Simulation summary

Within revPBE, Ga incorporated on the Si sublattice (site 1 of 2) in Mn3Fe3Si2 in P-6m2, hexagonal (x_Ga = 25%) is found to have a density of states within about 0.4 eV of the Fermi energy of 0.970 states/eV per atom, a spin polarisation in the vicinity of the Fermi level of 6.49 %, a M_tot per cell of 18.87 Bohr magnetons and a maximum local spin moment of 1.701 Bohr magnetons.